- C12H17NS2 [P21]: r²SCAN+rVV10 electron mass (along b) 1.6 m_e, electron mass (at 8° from the normal to the ab plane) 7.7 m_e
- CdO5Se2 [C2/c]: DFT-r2SCAN electron mass (along b) 0.70 m_e, electron mass (at 19° from a) 1.5 m_e, electron mass (at 19° from the normal to the ab plane) 6.0 m_e
- NiO5Ti2 [Cmcm]: r²SCAN+U electron mass (along a) 1.3 m_e, electron mass (along c) 3.9 m_e, electron mass (along b) 36 m_e
- BaMnGaF7 [C2/c]: r²SCAN+U electron mass (along b) 0.53 m_e, electron mass (at 12° from the normal to the ab plane) 0.54 m_e, electron mass (at 12° from a) 0.57 m_e